crystal & space group & case & method & remark & specific surface energy [J/m²] \\
\hline
(101) CaAu$_4$Ag$_2$ surface & I4/mmm & thickness t = 12.8 Å & HSE & doubtful: it includes the strain energy of another functional's geometry & 0.82 \\